Calculated properties

| Formula | System | Functional | Shortest bond from adsorbate O to surface W [Å] |
|---|---|---|---|
| EtOH adsorbed on bare W(110) | coverage 0.88 per nm², intact | rev-vdW-DF2 | 2.22 |